We ran r2SCAN meta-GGA on LaRe2B2 [I4/mmm, No. 139] and found that its density is 10.29 g/cm³, its mean distance to the nearest neighbour is 2.341 Å, its lattice constant a is 4.098 Å, its lattice constant c is 10.24 Å and its mean distance from the Re site to its 4 nearest neighbours is 2.136 Å.
We ran r2SCAN meta-GGA on CsLiCdF6 [P-31c, No. 163] (remark: doubtful: two programs disagree under PBEsol) and found that its density of states within about 0.4 eV of the Fermi level is 0.653 states/eV per atom.
We ran r2SCAN meta-GGA on Sr2AgTl [P21/m, No. 11] (remark: doubtful: two programs disagree under PBEsol) and found that its lattice constant a is 6.380 Å and its lattice constant c is 9.257 Å.
When PbSiGe6 [I-4] (-0.75% biaxial strain in the (110) plane) is calculated with DFT (PBEsol), the volume is 24.1 Å³/atom.
When Rh2Pd3Pt3 [C222, No. 21] is calculated with DFT-LDA, the density of states within about 0.2 eV of the Fermi level is 1.947 states/eV per atom.
We ran r2SCAN+D3(BJ) on Hg3GeO4 [P1] and found that its longest distance from Ge to its first shell of neighbours is 1.781 Å.
When NbRuN [P4/nmm] is calculated with AM05, the volume is 11.7 Å³/atom.
When Ta2NbGe3C6 [P3m1, No. 156] is calculated with PBEsol+SOC, the density of states within about 0.4 eV of the Fermi level is 0.347 states/eV per atom.
When Nb6Au7 [R-3m] is calculated with PET-OMat-S (machine-learned potential), the volume is 18.2 Å³/atom.
We ran r2SCAN-L on HfCrIr6 [P4/mmm, No. 123] and found that its formation energy is -0.50 eV/atom.
We ran PBEsol+DMFT on FeNi9Cu2 [P4/mmm, No. 123] and found that its largest lasting moment of a d shell in the paramagnet is 2.476 μB and its largest instantaneous moment of a d shell is 2.715 μB.
We ran r2SCAN meta-GGA on Ni8As2P [C2/m] and found that its volume is 11.4 Å³/atom.